Within DFT (PBE), TiTa4Ni3 (space group I4/mcm) is found to have a maximum atom-resolved spin moment of 0.000 Bohr magnetons.

Within DFT (PBE), manganese(II) chromite (space group No. 109) is found to have a maximum atom-resolved spin moment of 4.168 Bohr magnetons.